Computed values

r²SCAN+SOC gives p-type conduction in pentahydrite (MgSO₄·5H₂O) (remark: The holes are so heavy that they may hop rather than move in bands, which the calculation assumes) a highest power factor normalised by the relaxation time at 300 K of 1.7 ×10¹⁰ W/(m K² s), a highest power factor normalised by the relaxation time at 600 K of 1.8 ×10¹⁰ W/(m K² s) and a highest power factor normalised by the relaxation time at 900 K of 2.0 ×10¹⁰ W/(m K² s).

r²SCAN+SOC predicts that p-type conduction in tetragonal Cu₂GaAlS₄ (I-42m, #121) has a highest power factor normalised by the relaxation time at 300 K of 10 ×10¹⁰ W/(m K² s), a highest power factor normalised by the relaxation time at 600 K of 37 ×10¹⁰ W/(m K² s) and a highest power factor normalised by the relaxation time at 900 K of 58 ×10¹⁰ W/(m K² s).

HSE06+SOC gives electrons in the conduction band of orthorhombic Bi₂SeS₂ (Immm, #71) a highest power factor normalised by the relaxation time at 300 K of 8.0 ×10¹⁰ W/(m K² s), a highest power factor normalised by the relaxation time at 600 K of 23 ×10¹⁰ W/(m K² s) and a highest power factor normalised by the relaxation time at 900 K of 42 ×10¹⁰ W/(m K² s).

r²SCAN+SOC gives p-type conduction in monoclinic BeSiAsP (Cc, #9) a highest power factor normalised by the relaxation time at 300 K of 13 ×10¹⁰ W/(m K² s), a highest power factor normalised by the relaxation time at 600 K of 42 ×10¹⁰ W/(m K² s) and a highest power factor normalised by the relaxation time at 900 K of 77 ×10¹⁰ W/(m K² s).